DFT results

r²SCAN+rVV10 run on amorphous HfO₂ with a surface OH density of 6.7 nm⁻², C atom (bonded to 3 H and C; one of 3 alike) of intact adsorbed tBuNH2, adsorbate coverage of 0.84 per nm² (remark: one small patch, and a learned potential made the glass) finished: minimum C–H bond length = 1.09 Å, largest bond length d(C–H) = 1.10 Å, bond distance R(C–C) = 1.52 Å, vertical position with respect to the top non-H surface atom prior to adsorption = -0.5 Å
r²SCAN+rVV10//rev-vdW-DF2 run on loss of one H atom from adsorbed CH₃C(O)CHC(CH₂)O to the Al/Ru-terminated RuAl(110) surface, leaving CH₂C(O)CHC(CH₂)O* and H* (remark: not checked against measurements; the slab's lower magnetic state isn't used) finished: ΔrE for separately adsorbed species = -0.25 eV
DFT (r2SCAN) run on Mn-doped 4H-SiC (P6₃mc, 3.0×10²¹ cm⁻³, 6.25% of C sites substituted), periodic array of neutral dopants, site beside 4 Si (hexagonal), at the undoped r2SCAN lattice, a competing form, site symmetry 3m (remark: not checked against measurements) finished: energy relative to the preferred form with site symmetry m = 0.25 eV, ⟨dNN⟩ around Mn = 2.312 Å, d_min(Mn–NN) = 2.067 Å, largest distance from Mn to a nearest neighbor = 3.049 Å, Mn offset from the regular lattice position = 1.29 Å, total magnetization per dopant atom = 1 μ_B
collision-limit rate theory on PBE0-D3(BJ)//ωB97X-D3(BJ) run on the gas-phase protolysis CoCl2 + CH3CH(CH3)OH → Co(CH3CH(CH3)O)Cl + HCl (remark: the same calculation in ωB97M-V missed its lab check on rates; no saddle was found, and the real rate may be far lower) finished: upper bound on log10(k∞/cm³ molecule⁻¹ s⁻¹) at 100 °C = -17.7, upper bound on log10(k∞/cm³ molecule⁻¹ s⁻¹) at 200 °C = -16.0, upper bound on log10(k∞/cm³ molecule⁻¹ s⁻¹) at 300 °C = -14.9, upper bound on log10(k∞/cm³ molecule⁻¹ s⁻¹) at 400 °C = -14.1
hybrid DFT (HSE06) run on c-BN, antisite B on the N sublattice (B_{N}), charge -1, spin 1/2, about C3v symmetry, nucleus: N with 4 B at 1.56 Å, 5.04 Å from the atom with the most spin, mean of 3 alike finished: principal component of A(¹⁴N) with the smallest absolute value = 0.65 MHz, ¹⁴N HFC principal value Aii (second largest in magnitude) = 0.68 MHz, principal ¹⁴N hyperfine coupling constant of largest magnitude = 1.35 MHz, core-polarization contribution to the ¹⁴N isotropic hyperfine coupling constant = -0.18 MHz
r²SCAN with half a core hole run on amorphous phase of In-Ga-Zn-O with 2:1:2 cation stoichiometry, O atom (of a hydroxyl; neighbours Ga at 1.98 Å (which has 4 O), In at 2.24 Å (5 O), In at 2.31 Å (6 O); H at 1.031 Å; 1.03 Å from the defect) at interstitial H (charge +1; as a hydroxyl; nearest metals In at 2.6 Å, In at 2.7 Å, Ga at 2.7 Å, In at 2.8 Å and In at 3.0 Å) (remark: such values missed their lab check; a learned potential made the glass) finished: O K-edge XAS onset shift vs. the same atom in the defect-free structure = 1.48 eV, O K-edge XAS spectral centroid relative to that of the same atom in the absence of the defect = 1.54 eV
hybrid DFT (HSE06) run on 4H-SiC [P63mc], Mg on Si's site next to P on Si's site, 4H polytype, charge 0, spin 1/2, on the quasi-cubic site of Si and the quasi-cubic site of Si, about C1 symmetry, nucleus: Si with 4 C at 1.87 to 1.89 Å, 1.87 Å from the atom with the most spin (remark: the isotropic part lacks core polarization) finished: smallest-magnitude principal value of the ²⁹Si hyperfine tensor = 26.9 MHz, ²⁹Si A-tensor principal component of second-largest magnitude = 27.9 MHz, largest-magnitude principal value of the ²⁹Si hyperfine tensor = 29.0 MHz
DFT (r2SCAN) run on cubic Si [Fd3̄m, No. 227], Ru on Si's site at the perfect screw dislocation, Burgers vector 1/2⟨110⟩, line along ⟨110⟩, core structure: glide set, reconstructed with a double period, one defect per 15.4 Å of line (remark: not checked against measurements) finished: charge transition level ε(0/-1) at the dislocation core, relative to the bulk VBM = 0.39 eV, charge transition level ε(-1/-2) at the dislocation core, relative to the bulk VBM = 0.50 eV
TASK on r²SCAN geometries run on AlN (P63mc) with O on 1.39% of the N sites (6.7×10²⁰ cm⁻³), periodic array of neutral dopants, at the undoped r2SCAN lattice, no spin-orbit coupling (remark: not checked against measurements) finished: doping-induced shift of the lowest level of the split conduction band edge = -0.196 eV, spectral weight of the lowest level of the split conduction band edge = 88 %, shift with doping of the next-to-lowest level of the split conduction band minimum (CBM) = 0.474 eV, fraction of conduction-band-edge spectral weight in the second lowest of the split levels = 9 %
DFT-PBEsol run on zinc blende GaN with Li on 16.7% of the cation sites and Nb on 16.7% of the cation sites, stress-free, one quasi-random Ga32Li8Nb8N48 cell (remark: not checked against measurements) finished: unit-cell parameter a = 4.561 Å
ωB97X-D3(BJ) run on reaction of WO₂Cl₂ with CH₃SH to form WO₂(CH₃S)Cl and HCl in the gas phase finished: length of the reacting W–Cl bond in the first reactant = 2.25 Å, Mayer bond order in reactant 1 of the W–Cl bond involved in the reaction = 1.09, Hirshfeld charge of W in the first reactant = 0.78 e, length of the hydrogen–sulfur bond that reacts in the second reactant = 1.34 Å, second-reactant Mayer bond order for the H–S bond that undergoes reaction = 0.98
r²SCAN (VASP) run on Ag [Fm-3m], La on Ag's site at the coherent twin boundary on (111) finished: Bader charge on La at the site closest to the fault plane = 1.4 e, closest lanthanum–silver contact at the position nearest the plane of the fault = 3.018 Å, off-center displacement of La at the site closest to the fault plane = 0.00 Å, QTAIM charge of La at a site remote from the fault = 1.4 e, d_min(La–Ag) far from the fault = 3.016 Å, off-center displacement of La far from the fault = 0.00 Å
ωB97X-D3(BJ) run on reactant complex of the gas-phase protolysis Pt(CH3)(cod)(OH) + H2O → Pt(cod)(OH)2 + CH4, singlet; cod: 1,5-cyclooctadiene finished: platinum–carbon distance for the bond that the reaction cleaves = 2.04 Å, Pt-C Mayer bond order (bond broken by the reaction) = 0.92, hydrogen–oxygen distance for the bond that the reaction cleaves = 0.99 Å, H-O Mayer bond order (bond broken by the reaction) = 0.97, Pt-O internuclear distance for the bond formed in going from reactants to products = 3.94 Å, Mayer bond order of the Pt–O bond formed in the reaction = 0.00
r²SCAN on r²SCAN+rVV10 geometries run on W(110) (clean surface), surface W atom (bonded to 10 W, and to C and O of the adsorbate; 0.1 Å above the adsorbate-free surface's top heavy atom; one of 4 alike) beside the adsorbed product of the step Ru(dmbd)(CO)3 → Ru(dmbd)(CO)2* + CO* (dmbd = 2,3-dimethylbutadiene), adsorbate coverage of 0.88 per nm² (remark: the product may have lower forms) finished: ground-state q_Bader(W) = 0.22 e, Bader charge on W in the core-hole state, including the charge of the hole = -0.34 e, range of initial-state W 4f7/2 core-level shifts among like atoms (max − min) = 0.34 eV
DFT-PBEsol run on isolated Ag(ads) on biaxially strained Ru(0001) (ε = −3%, compressive) (remark: the same calculation in r2SCAN+rVV10 missed its lab check on metal adatoms) finished: adatom binding energy relative to the free atom (negative = bound) = -2.897 eV
DFT (r2SCAN) run on amorphous phase of In-Ga-Zn-O with 5:1:6 cation stoichiometry, O atom (bonded to 2 In and 2 Zn at 1.98 to 2.35 Å), defect-free quenched configuration #7 (remark: such values missed their lab check; a learned potential made the glass) finished: ¹⁷O C_Q = 2.23 MHz, ηQ = 0.79